According to a mean-field microkinetic model on optB88-vdW//rev-vdW-DF2 (worse than guessing on published processes), the MoO2Br2/H2 thermal ALD process for Mo on Mo(110) (doses: 10 Pa for 2 s then 100 Pa for 10 s, with 5 s purges) (remark: this model missed its lab check; saturation is unsure, as dense layers rebuild the surface; no growth of Mo, with solid MoO2 favoured; that may be false, as this functional puts deposition too far uphill) has a net Mo growth per cycle (300 °C) of 0.00 atoms/nm².
At the level of a mean-field microkinetic model on r2SCAN+rVV10//rev-vdW-DF2 (worse than guessing on published processes), thermal atomic layer deposition of MoSi2 from MoCl4 followed by SiH4 and then H2 on the Mo/Si-terminated (110) surface of tetragonal MoSi2 (doses: 10 Pa for 2 s then 100 Pa for 10 s then 100 Pa for 10 s, with 5 s purges) (remark: this model missed its lab check; self-limited growth) shows a net Mo growth per cycle (200 °C) of 0.20 atoms/nm², a net Si growth per cycle (200 °C) of 0.41 atoms/nm², a net Mo growth per cycle (300 °C) of 1.4 atoms/nm² and a net Si growth per cycle (300 °C) of 2.9 atoms/nm².